First-principles data

Formula & Case & Theory & Remark & Result \\
\hline
TiN(111) with a complete O monolayer at the would-be N positions and 1/3 ML of H bound to O & surface Ti atom (bonded to 3 O, and to 2 F of the adsorbate; 1.0 Å above the adsorbate-free surface's top heavy atom) beside reacted XeF2 (split into Xe (with no bond to the surface) and 2 × F (on Ti)), coverage = 1.08/nm2 & RPBE ΔSCF on r²SCAN+rVV10 geometries & its lab check passed, but had no case like this; an idealized termination; other products may be lower & ΔE$_B$(Ti 2p3/2) relative to the substrate line 1.60 eV \\
TiSi$_2$(001) (Strukturbericht C54, clean surface) & surface Ti atom (bonded to 7 Si, and to O of the adsorbate; 0.1 Å above the adsorbate-free surface's top heavy atom) beside intact adsorbed AlMe2(OiPr), coverage = 0.64/nm2 & PBEsol ΔSCF on r²SCAN+rVV10 geometries & its lab check passed, but had no case like this; the thin slab distorts; the surface is metastable, as it has a lower form; a bond of the surface opens & ΔE$_B$(Ti 2p3/2) relative to the substrate line 0.75 eV \\
bare rutile TiO2(110) & surface Ti atom (bonded to 5 O, and to N of the adsorbate; 1.0 Å below the adsorbate-free surface's top heavy atom) beside the adsorbed product of the step Hf(NMe2)4 → Hf(NMe2)3* + NMe2*, coverage 0.87 per nm² & r²SCAN ΔSCF on r²SCAN+rVV10 geometries & its lab check passed, but had no case like this; the product may have lower forms; less sure, as electrons probably drifted into a level that the hole pulls down; less sure for a transition metal in a compound & ΔE$_B$(Ti 2p3/2) relative to the substrate line -0.51 eV; final-state contribution to the Ti 2p3/2 core-level shift relative to the substrate peak 0.00 eV \\